Calculated properties

Calculations on a surface Si atom (bonded to 3 Si, and to N of the adsorbate; 0.3 Å below the adsorbate-free surface's top heavy atom) beside reacted Ta(NtBu)(NEt2)3 (split into C12H29N3Ta (on Si) and C4H10N (on Si)) on bare Si(100), with buckled dimers (p(2×2)) (coverage 0.42 per nm²) with r2SCAN ΔSCF on r2SCAN+rVV10 geometries (remark: its lab check passed, but had no case like this; other products may be lower) yield a Si 2p3/2 BE (vs. E_vac of the adsorbate-free surface, one-point calibration to experiment) of 105.00 eV, an EB(Si 2p3/2) − EB(substrate Si 2p3/2) of 0.75 eV, an initial-state contribution to the Si 2p3/2 core-level shift relative to the substrate peak of 0.60 eV and a screening component of the substrate-referenced silicon 2p3/2 binding-energy shift of 0.15 eV.
Calculations on the aqueous cleavage of the Zr-O bond of Zr(OH)3-OZr(OH)3 (a cluster model of ZrO2) by HF2⁻ (1 further explicit water, etchant at 1 mol/L, a path on which the metal first binds the new group) with ωB97M-V/SMD//B3LYP-D4 (remark: this method missed its lab check; the change with temperature is unreliable; the metal has fewer neighbors than in many solids, so may react far more easily than its film; the metal may hold too few waters; with so few waters the barrier may be far off; ωB97M-V's barriers on metals are below measured ones; forms with a further bridge, which can be much lower, were left out) yield a ΔG‡(80 °C, largest rise from reactants or any earlier minimum) of 61.2 kJ mol⁻¹ and a log10(k_Eyring/s⁻¹) per bond at 80 °C with 1 mol/L etchant of 3.8.
With ωB97M-V/SMD//B3LYP-D4, we obtain for the intermediate in the aqueous cleavage of the Si-N bond of Si(NH2)3-NH2 (a cluster model of silicon nitride) by H3PO4 (no further explicit waters, etchant at 1 mol/L, associative path; at this point: adduct) a Wiberg bond index (WBI) for the Si-N bond to the departing group of 0.46, an IAO atomic charge at the Si centre of 1.73 e, an IAO atomic charge on the departing N atom of -0.77 e and a Wiberg bond index of the newly formed Si–O bond of 0.61.
With DFT (r2SCAN), we obtain for wurtzite AlN with Be on 12.5% of the cation sites and Sn on 12.5% of the cation sites (stress-free, one quasi-random Al36Be6Sn6N48 cell, uniform polarization reversal through the layered hexagonal structure) (remark: the same calculation in r2SCAN+rVV10 missed its lab check; real films switch at far lower fields) an Ec,int from the path's maximum slope, forward direction of 28.5 MV/cm and a homogeneous-switching coercive field from the path's steepest slope, backward of 28.6 MV/cm.
With r2SCAN+rVV10, we obtain for a shorted capacitor of polar (Pca21) ZrO2 (001) between IrAl(110) electrodes (8 cation planes thick, CsCl-type IrAl strained to fit the film, abrupt single-domain model, polarization counted from cubic fluorite, polarized from bottom to top, with one O moved from the film's outermost layer into the electrode at the bottom interface, one per 80 Å², neutral cell, planes counted from the interface that the polarization points away from) (remark: not checked against measurements; an electrode reconstructed) a ΔE_band relative to EF at cation plane no. 1 (defective − defect-free) of -0.08 eV, a ΔE_band relative to EF at cation plane no. 2 (defective − defect-free) of -0.12 eV, a ΔE_band relative to EF at cation plane no. 3 (defective − defect-free) of -0.14 eV, a ΔE_band relative to EF at cation plane no. 4 (defective − defect-free) of -0.11 eV, a ΔE_band relative to EF at cation plane no. 5 (defective − defect-free) of -0.09 eV and a ΔE_band relative to EF at cation plane no. 6 (defective − defect-free) of -0.07 eV.
With RPBE on r2SCAN geometries, we obtain for Sc diffusion via vacancies in Nb2N (diniobium nitride) (P-31m, No. 162) (replacing niobium, with a niobium-site vacancy as its partner) (remark: not checked against measurements) a solute–vacancy binding energy (positive = attractive) of -0.03 eV.
With hybrid DFT (HSE06), we obtain for the N_{O}–Y_{Al} pair in alpha-alumina (charge 0, spin 1/2, about C1 symmetry, nucleus: O with 4 Al at 1.86 to 1.98 Å, 2.63 Å from the atom with the most spin) a local p-channel spin population (PAW-sphere projection) of 0.025 electrons.
With hybrid DFT (HSE06), we obtain for a Si dangling bond (backed by two Si and one O) with B in place of the Si near the interface of HfSiO4 on Si(001) (0.7 Å into the Si from interface 1, the upper (001) face of Si against HfSiO4) (remark: one site in one model; this method missed its lab check) an isotropic hyperfine coupling constant A_iso of the 29Si nucleus with the most spin density, charge state +1 of -238.5 MHz.
Calculations on a surface Hf atom (bonded to 3 O and 3 F, and to Cl of the adsorbate; 2.7 Å below the adsorbate-free surface's top heavy atom) beside intact adsorbed TaCl5 on amorphous HfO2 with 6.7 F per nm² (coverage 0.84 per nm²) with r2SCAN ΔSCF on r2SCAN+rVV10 geometries (remark: its lab check passed, but had no case like this; one small patch, and a learned potential made the glass; the surface is metastable, as it has a lower form; less sure for a transition metal in a compound) yield an EB(Hf 4f7/2) − EB(substrate Hf 4f7/2) of 0.74 eV, an initial-state contribution to the Hf 4f7/2 core-level shift relative to the substrate peak of 0.61 eV and a screening component of the substrate-referenced hafnium 4f7/2 binding-energy shift of 0.13 eV.
With DFT (LDA), we obtain for S-doped monoclinic HfO2 (P21/c) with S on 3.12% of anion sites (variable-cell relaxation to zero stress, Hf32O62S2 supercell) (remark: not checked against measurements) a ⟨ε∞⟩ of 5.26.
With harmonic transition-state theory on RPBE//rev-vdW-DF2, we obtain for scission of chemisorbed SiI into I and Si adatoms on Si-terminated Mo5Si3(110) (remark: an earlier saddle may be higher) a log10 of the rate constant of the forward reaction in s⁻¹ at 200 °C of 9.0, a log10 of the rate constant of the forward reaction in s⁻¹ at 300 °C of 9.7, a log10 of the rate constant of the forward reaction in s⁻¹ at 400 °C of 10.1 and a log10 of the reverse rate constant in s⁻¹ at 300 °C, per site at unit coverages of 7.6.
With PBE0-D3(BJ)//ωB97X-D3(BJ), we obtain for Cu(iPr-amd) + O → Cu(CH3CH(CH3)NC(CH2)NCH(CH3)CH3) + OH (gas-phase abstraction) (iPr-amd: N,N'-diisopropylacetamidinate) (remark: the same calculation in ωB97M-V missed its lab check on transition metals' reaction enthalpies) a ΔHr(T = 298 K) of -34.6 kJ mol⁻¹.
Calculations on a Ga_{Nb} center in NbSi2 (niobium disilicide) (P6222, No. 180) with PBEsol on r2SCAN geometries (remark: not checked against measurements) yield a Ga impurity formation energy, referenced to bulk Ga and bulk Nb of 4.08 eV.
With r2SCAN+rVV10//rev-vdW-DF2, we obtain for the reaction Ir(C2H4)2(Cp)* → Ir(C2H4)(Cp)* + C2H4* on Ir(100) (remark: the same calculation in rev-vdW-DF2 missed its lab check) an ETS − EIS, with the adsorbed reactant as initial state of 1.64 eV and a transition-state level on the energy profile, with the gas-phase reactant as zero of -0.36 eV.
Calculations on the reaction Al(hfac)(CH3)* → Al(CH3)* + hfac* on Rh(100) (hfac: hexafluoroacetylacetonate) with rev-vdW-DF2 (remark: this method puts whole depositions too far uphill) yield a ΔE_rxn (species adsorbed separately) of 0.62 eV.
Calculations on an O atom (bonded to 3 In at 2.06 to 2.12 Å) in amorphous 5:1:6 indium-gallium-zinc oxide (pristine, quenched model 7) with HSE06 on r2SCAN geometries (remark: such values missed their lab check; a learned potential made the glass) yield a ¹⁷O quadrupolar coupling constant C_Q of 5.41 MHz.
With HSE06 ΔSCF on r2SCAN+rVV10 geometries, we obtain for an N atom (in C6H18N3Ti; bonded to 2 C and Ti, and to Si of the surface; one of 2 alike) of reacted Ti(NMe2)4 (split into C6H18N3Ti (on N and Si) and C2H6N (on Si)) on bare β-Si3N4 (0001) surface (surface coverage 0.67 nm⁻²) (remark: its lab check passed, but had no case like this; the surface is metastable, as it has a lower form; other products may be lower) a N 1s BE (vs. E_vac of the adsorbate-free surface, one-point calibration to experiment) of 404.55 eV and an EB(N 1s) − EB(substrate N 1s) of 1.89 eV.
Calculations on Ti substituting for Si at the coincidence interface of tetragonal MoSi2(110) with Si-terminated 3C-SiC(111) (substituting for Si 0.8 Å from the interface plane, one solute atom per 0.71 nm², matched at 4:9 surface cells, rotated by 0.1°, SiC strained by -2% and -2.3%) with DFT (r2SCAN) (remark: not checked against measurements; an idealized interface, with no sites tried inside the SiC) yield an E_seg relative to a substitutional site in bulk MoSi2 (negative if bound) of -1.43 eV.
Calculations on a Bi_{Sb} center in stibnite antimony trisulfide (Pnma, No. 62) (at the 4c position, 6 × S at ⟨d⟩ = 2.84 Å) with r2SCAN+rVV10 with HSE06 band edges (remark: spin-orbit coupling matters here, and is left out; a lower state may be missing; a charge may not be stable; the carriers may be the host's own) yield a trap level Et − Ev (0/-2) of 1.64 eV and a trap depth Ec − Et (0/-2) of 0.19 eV.
Calculations on V_O with added H near the a-Al2O3/a-SiO2 interface (z = 1.2 Å into amorphous Al2O3, with z = 0 at interface 2) with HISS (remark: one site in one model; a metastable level in HSE06; the same calculation in HSE06 missed its lab check) yield an E(+1/0) − EV, with EV of amorphous Al2O3 of 5.93 eV and an E(0/-1) − EV, with EV of amorphous Al2O3 of 3.92 eV.
With PBEsol on r2SCAN+rVV10 geometries, we obtain for a free-standing ZrO2 slab (parent phase: polar orthorhombic Pca21, orientation: (010), cation layers: 6) (polarization along c, 2×1 supercell, unpassivated, 1 Si on Zr sites per 54 Å², in the central layers) (remark: not checked against measurements) an E_sol (α-cristobalite in, m-ZrO2 out) of 0.646 eV per Si and a size of the change in the vacuum-level discontinuity caused by doping of 0.09 eV.
Calculations on the reaction 1/2 [Cu(Me-amd)]2(g) → Cu(s) + CH3NCCH2(g) + HCN(g) + 3/2 H2(g) (Me-amd: N,N'-dimethylacetamidinate) with RPBE//rev-vdW-DF2 (remark: this method missed its lab check, putting depositions too far uphill) yield a ΔE_rxn (electronic) of 2.56 eV, a Gibbs reaction energy at 200 °C, all gases at 1 bar each of -0.11 eV, a Gibbs reaction energy at 300 °C, all gases at 1 bar each of -0.56 eV and a Gibbs reaction energy at 400 °C, all gases at 1 bar each of -1.02 eV.
With ωB97M-V/SMD//B3LYP-D4, we obtain for aqueous Sc-O scission with H3PO4 as the etching species (ScCl2(H2O)-OSc(OH)2(H2O) cluster for Sc2O3) (extra explicit waters: 3, etchant: 1 M, path: new group binds to the metal first) (remark: this method missed its lab check; the metal has fewer neighbors than in many solids, so may react far more easily than its film; the metal may hold too few waters; ωB97M-V's barriers on metals are below measured ones; forms with a further bridge, which can be much lower, were left out) a ΔG‡(25 °C, largest rise from reactants or any earlier minimum) of 46.3 kJ mol⁻¹ and a log10(k_Eyring/s⁻¹) per bond at 25 °C with 1 mol/L etchant of 4.7.
Calculations on SiH3 adsorbed on Si-terminated MnP-type RhSi(011) (axes b < a < c) precovered with 4.4 PF3 per nm² (A = 1.58 nm²) with rev-vdW-DF2 yield a Bader net charge Q_ads of 0.10 e, a work function change upon adsorption, ΔΦ of -0.10 eV and a highest harmonic wavenumber of the adsorbate of 2200 cm⁻¹.
Calculations on a hydroxyl's O at interstitial H (charge -1; with two electrons trapped on metals) in amorphous oxide of In and Ga in the atomic ratio 1:2 with r2SCAN ΔSCF (remark: a learned potential made the glass; without the cell's charged background, about 0.2 eV higher per unit of positive charge; some sites may ionize in a larger cell; some sites aren't minima in HSE06; most sites include a lasting rearrangement of the glass; most sites are probably less stable than at charge +1) yield a site-averaged O 1s CLS (33 sites, site BE minus mean O BE in the defect-free film) of 0.89 eV, an O 1s core-level binding energy shift relative to the O average in the defect-free film (minimum over 33 sites) of 0.17 eV, a highest of 33 site-resolved oxygen 1s binding-energy shifts, with the oxygen mean in the defect-free film taken as zero of 2.13 eV, an O 1s BE shift vs. the defect-free film's O mean (average of the 6 sites with 2 Ga as bonded neighbors) of 1.02 eV, an O 1s BE shift vs. the defect-free film's O mean (average of the 4 sites with 2 In as bonded neighbors) of 0.33 eV and a chemical shift of the O 1s binding energy with respect to its average in the defect-free film, averaged over the 4 O atoms bound to 2 In and 1 Ga of 1.00 eV.
With PBEsol on r2SCAN+rVV10 geometries, we obtain for a free-standing slab model of the anatase (I41/amd) TiO2 (101) surface containing 6 cation layers (2×1 cell, bare, 2 Y and 1 V_O per 39 Å² cell with Y substituted for Ti, dopants in the outermost cation layer) (remark: not checked against measurements) a solution energy (taking up bixbyite Y2O3 and giving off rutile TiO2) of 0.733 eV per Y and a change in vacuum-level offset upon doping (face nearer the dopants minus far face) of -1.22 eV.
With r2SCAN on r2SCAN+rVV10 geometries, we obtain for the reaction Ta-N + HBr → Ta-Br + H-N of one molecule with one Ta-N bond in Ta3N5 glass (one bond chosen for a low-lying TS, d(Ta–N) = 2.06 Å, ∠Ta–N–Ta = 103° and 119° from this bond, 6 N on the attacked Ta, 3 Ta on the leaving N) (remark: the same calculation in r2SCAN+rVV10 missed its lab check on reaction energies; a learned potential made the glass; other bonds change too; the search is unsure in glasses with a metal; the molecule falls apart with no barrier; the attacked bond doesn't fully break) a ΔrE relative to the infinitely separated molecule and glass, negative if exoergic of 0.39 eV.
Calculations on the Mn_Cu + H_i defect complex in CuAl2 (copper dialuminide) (I4/mcm, No. 140) (θ-phase, 96 lattice sites per supercell, pair distance 1.60 Å, sharing 3 host neighbours, H sitting next to 3 Al atoms) with DFT (r2SCAN) yield an excess relaxation volume of the pair over the two separated defects combined of -4.3 Å^3, a maximum displacement d_max of the host atoms of 0.17 Å, a Mn Bader charge of -1.54 e, a d_min(Mn-Cu) of 2.43 Å, an off-center displacement of Mn of 0.08 Å and a H Bader charge of -0.92 e.
With a mean-field microkinetic model on rev-vdW-DF2 (worse than guessing on published processes), we obtain for Pt thermal ALD process Pt(CH3)2(CO)2/CH3CH2I/H2 on Pt(111) (doses: 10 Pa for 2 s then 100 Pa for 10 s then 100 Pa for 10 s, with 5 s purges) (remark: this model missed its lab check; the model has no sink for the precursor's carbon, so any that stays limits growth; the precursor may go on decomposing, so the real window may end far lower; the film may be impure; by-products leave only because the model's crowding weakens their binding) a minimum temperature of the ALD window, scanned from 50 to 400 °C of 100 °C.
With PW6B95-D3(BJ)//ωB97X-D3(BJ), we obtain for the gas-phase silylation Rh(acac)(cod) + SiH2Cl2 → Rh(SiHCl2)(cod) + Hacac (Hacac: acetylacetone (enol), acac: acetylacetonate, cod: 1,5-cyclooctadiene) (remark: not checked against measurements) a relative enthalpy ΔH of the singlet TS in step 2 of 2 at 298 K (separated reactants as zero) of 69.5 kJ mol⁻¹.
With DFT (r2SCAN), we obtain for Si on Al's site next to a vacancy of Al in wurtzite AlN (P63mc) (charge 0, C1 symmetry, atom: the defect's Si, with 4 N as neighbours) an on-site force constant along the stiffest axis (all other atoms fixed) of 40.7 eV/Å², an on-site IFC (intermediate axis, other atoms fixed) of 28.4 eV/Å² and an on-site force constant along the softest direction (all other atoms fixed) of 27.2 eV/Å².
With optB88-vdW//rev-vdW-DF2, we obtain for SiH3Cl(ad) → SiH2Cl(ad) + H(ad) on RuSi(110) (CsCl prototype, Ru/Si-terminated) with CO precoverage 6.2 nm⁻² (A = 0.97 nm²) (remark: not checked against measurements; it may split as it lands) a ΔE_rxn (species adsorbed separately) of -0.31 eV.